First-principles data

La4NiPt3Sn2 (Cm), biaxial ε_∥ = -1%, (010) plane
functional: SevenNet-l3i5 (machine-learned potential)
remark: doubtful: it relaxed to a cell whose proportions differ from the given one's by over 8%
cell volume per atom: 24.7 Å³/atom

TaMo3Se8 (P-6m2), -0.8% biaxial strain in the (0001) plane
functional: rev-vdW-DF2
cell volume per atom: 20.6 Å³/atom